the gas-phase dissociative electron attachment e⁻ + GeClBr2 → GeClBr⁻ + Br; B2GP-PLYP-D3(BJ)//ωB97X-D3(BJ) (remark: not checked against measurements); thermochemical threshold energy at 0 K -0.06 eV